rhombohedral BaTiO3 [R3m], P on O's site
functional: HSE06 hybrid DFT
d_min(P–Ti), q = -1: 2.23 Å
off-center distance of the P dopant, charge state -1: 0.07 Å